Computed values

Q: What does HSE06 give for YNiP2 (I-4m2)?
A: The D(E) averaged from about 0.2 eV below to about 0.2 eV above E_F is 0.249 states/eV per atom and the average v_F is 7.670 10⁵ m/s.

Task: estimate the PBEsol+D3(BJ) result for the (112̄0) facet of MgZnGa (P6̄m2, #187) (8.7 Å film) (remark: doubtful).
Answer: D(E) averaged from about 0.2 eV below to about 0.2 eV above E_F 0.439 states/eV per atom

Task: estimate the HISS result for the (100) facet of Hf₂AlSi₂ (Immm, #71) (9.6 Å film).
Answer: D(E) averaged from about 0.2 eV below to about 0.2 eV above E_F 0.334 states/eV per atom

Task: estimate the HSE12s result for the (101) surface of HfPd5In4 (P4/mmm) (9.7 Å film).
Answer: D(E) averaged from about 0.2 eV below to about 0.2 eV above E_F 0.423 states/eV per atom

Q: What does r2SCAN+D3(BJ) give for the (100) surface of Cu2InSn (Pmmn) (8.1 Å film) (remark: doubtful)?
A: The D(E) averaged from about 0.2 eV below to about 0.2 eV above E_F is 0.438 states/eV per atom.

Task: estimate the optB88-vdW result for the (112̄0) facet of SrMg₂Pt (R3m, #160) (11.5 Å film) (remark: doubtful).
Answer: D(E) averaged from about 0.2 eV below to about 0.2 eV above E_F 0.439 states/eV per atom

Q: What does HSE12 give for the (110) facet of RuIr₄ (I4/m, #87) (17.1 Å film)?
A: The D(E) averaged from about 0.2 eV below to about 0.2 eV above E_F is 0.696 states/eV per atom.

Q: What does HSE06 give for SrMgZn₂ (R3̄m, #166)?
A: The D(E) averaged from about 0.2 eV below to about 0.2 eV above E_F is 0.445 states/eV per atom and the average v_F is 6.802 10⁵ m/s.

Q: What does r2SCAN give for the (100) facet of Sc₂Ti₂Ge₂N (I4/mmm, #139) (4.0 Å film)?
A: The D(E) averaged from about 0.2 eV below to about 0.2 eV above E_F is 0.844 states/eV per atom.

Task: estimate the r2SCAN result for the (110) facet of ScZrRuAg (P4mm, #99) (9.0 Å film).
Answer: D(E) averaged from about 0.2 eV below to about 0.2 eV above E_F 0.657 states/eV per atom

Task: estimate the LDA result for SnC (R-3m).
Answer: D(E) averaged from about 0.2 eV below to about 0.2 eV above E_F 0.101 states/eV per atom

Task: estimate the r2SCAN result for a (101̄0)-oriented film of Ca₃PtAl₃Sn₂ (about 12 Å thick (on the ordered crystal's own axes), with Mg for the outermost Ca).
Answer: D(E) averaged from about 0.2 eV below to about 0.2 eV above E_F 0.351 states/eV per atom